Calculated properties

Within vdW-DF2, substitutional Sb on the Si site in Cu2 Sc1 Si1 [No. 63] (1 in every 8 substituted) is found to have a D(E) averaged from about 0.4 eV below to about 0.4 eV above E_F of 0.420 states/eV per atom. Substitutional vanadium on the Mo site (site 3 of 4) in Mo4 Se10 Ta1 [No. 1] (1 in every 8 substituted) was studied in BEEF-vdW, where its D(E) averaged from about 0.4 eV below to about 0.4 eV above E_F equals 0.390 states/eV per atom, its DOS spin polarization near E_F equals -1.50 %, its cell spin magnetic moment equals 1.01 μ_B and its largest single-site spin moment (m_max) equals 0.617 μ_B.